DFT results

| Formula | System | Functional | Remark | Result |
|---|---|---|---|---|
| gas-phase abstraction Si(CH3)3(N(CH3)2) + Cl → Si(CH2)(CH3)2(N(CH3)2) + HCl | - | PBE0-D3(BJ)//ωB97X-D3(BJ) | the same calculation in ωB97M-V missed its lab check on activation energies; the saddle lies below the separated products | enthalpic barrier at 298 K from infinitely separated reactants along the doublet reaction path -45.2 kJ mol⁻¹ |
| gas-phase oxidative addition WCp2 + HBr → WHCp2Br | - | PW6B95-D3(BJ)//ωB97X-D3(BJ) | the same calculation in ωB97M-V missed its lab check on activation energies; strong spin-orbit coupling is left out | enthalpic barrier at 298 K from infinitely separated reactants along the singlet reaction path 4.2 kJ mol⁻¹ |
| protolytic elimination of HCl from ReCl5 + N2H4 to form Re(NH2NH)Cl4 in the gas phase | - | PBE0-D3(BJ)//ωB97X-D3(BJ) | the same calculation in ωB97M-V missed its lab check on activation energies; strong spin-orbit coupling is left out | 298 K activation enthalpy for the triplet channel measured from the separated-reactant asymptote -54.5 kJ mol⁻¹ |
| bimolecular oxidative-addition reaction between Rh(CH2CHCH2)(CO)(g) and CH3OH(g) producing RhH(CH2CHCH2)(CH3O)(CO)(g) | - | ωB97M-V//ωB97X-D3(BJ) | this method missed its lab check on activation energies | enthalpic barrier at 298 K from infinitely separated reactants along the singlet reaction path 45.2 kJ mol⁻¹ |
| the gas-phase protolysis Ta(CH3O)Br4 + CH3OH → Ta(CH3O)2Br3 + HBr | - | r²SCAN-D4//ωB97X-D3(BJ) | the same calculation in ωB97M-V missed its lab check on activation energies | enthalpic barrier at 298 K from infinitely separated reactants along the singlet reaction path -20.5 kJ mol⁻¹ |
| gas-phase formation of Hf(SiCl3)I3 and SiCl3I from HfI4 and Si2Cl6 by silylation | - | ωB97M-V//ωB97X-D3(BJ) | not checked against measurements | enthalpic barrier at 298 K from infinitely separated reactants along the singlet reaction path 180.4 kJ mol⁻¹ |
| protolytic elimination of H2 from IrH(PF3)4 + HCl to form IrCl(PF3)4 in the gas phase | - | PW6B95-D3(BJ)//ωB97X-D3(BJ) | the same calculation in ωB97M-V missed its lab check on activation energies; a lower saddle may exist | enthalpic barrier at 298 K from infinitely separated reactants along the singlet reaction path 173.1 kJ mol⁻¹ |
| gas-phase ligand exchange AlH(CH3)2 + Si(CH3)3(N(CH3)2) → Al(N(CH3)2)(CH3)2 + SiH(CH3)3 | - | PBE0-D3(BJ)//ωB97X-D3(BJ) | not checked against measurements | enthalpic barrier at 298 K from infinitely separated reactants along the singlet reaction path -19.4 kJ mol⁻¹ |
| protolytic elimination of HF from MoF5 + CH3OH to form Mo(CH3O)F4 in the gas phase | - | r²SCAN-D4//ωB97X-D3(BJ) | the same calculation in ωB97M-V missed its lab check on activation energies; the saddle lies below the separated products | enthalpic barrier at 298 K from infinitely separated reactants along the doublet reaction path -36.4 kJ mol⁻¹ |
| protolytic elimination of HF from RhF6 + CH3CH2OH to form Rh(CH3CH2O)F5 in the gas phase | - | PW6B95-D3(BJ)//ωB97X-D3(BJ) | the same calculation in ωB97M-V missed its lab check on activation energies | activation enthalpy ΔH‡ at 298 K (quartet pathway, relative to isolated reactants) -47.5 kJ mol⁻¹ |
| gas-phase formation of WH2(O)F2 and AlH2F from WH(O)F3 and AlH3 via ligand exchange | - | ωB97M-V//ωB97X-D3(BJ) (ωB97X-V for some structures) | not checked against measurements; the saddle lies below the separated products | enthalpic barrier at 298 K from infinitely separated reactants along the singlet reaction path -86.9 kJ mol⁻¹ |
| protolytic cleavage of a ligand from Ga(CH3)3 by (CH3)3CNH2 yielding Ga((CH3)3CNH)(CH3)2 and CH4 in the gas phase | - | r²SCAN-D4//ωB97X-D3(BJ) | the same calculation in ωB97M-V missed its lab check on activation energies | enthalpic barrier at 298 K from infinitely separated reactants along the singlet reaction path 41.7 kJ mol⁻¹ |
| the gas-phase abstraction Ru(Me-amd)2(CO)2 + CH3 → Ru(CH3NC(CH3)NCH2)(Me-amd)(CO)2 + CH4 | Me-amd: N,N'-dimethylacetamidinate | PW6B95-D3(BJ)//ωB97X-D3(BJ) | the same calculation in ωB97M-V missed its lab check on activation energies | enthalpic barrier at 298 K from infinitely separated reactants along the doublet reaction path 16.4 kJ mol⁻¹ |
| the gas-phase protolysis WH(CH3O)Cp2 + CH3OH → W(CH3O)2Cp2 + H2 | - | r²SCAN-D4//ωB97X-D3(BJ) | the same calculation in ωB97M-V missed its lab check on activation energies | enthalpic barrier at 298 K from infinitely separated reactants along the singlet reaction path 179.1 kJ mol⁻¹ |
| Sn(CH2)(CH3)3 + H2 abstraction channel of the gas-phase H + Sn(CH3)4 reaction | - | ωB97M-V//ωB97X-D3(BJ) | this method missed its lab check on activation energies | enthalpic barrier at 298 K from infinitely separated reactants along the doublet reaction path 39.1 kJ mol⁻¹ |
| gas-phase ligand-transfer reaction between CrO2Cl2 and SiH3N(CH3)2 that yields CrO2(N(CH3)2)Cl and SiH3Cl | - | PW6B95-D3(BJ)//ωB97X-D3(BJ) | not checked against measurements | enthalpic barrier at 298 K from infinitely separated reactants along the singlet reaction path 23.9 kJ mol⁻¹ |